Simulation summary

amorphous SiO2 surface bearing 4.1 OH groups per nm², reaction O-SiH2(NEt2)* + H2O → O-SiH2(OH)* + HNEt2 (co-reactant's ligand exchange; following O-H* + SiH2(NEt2)2 → O-SiH2(NEt2)* + HNEt2; the grafted Si is bonded to one O of the surface), 1.45 nm² slab cell by r²SCAN+rVV10 (remark: one patch of a glass that a learned potential made) → bond distance of the new Si-O bond in the product state 1.66 Å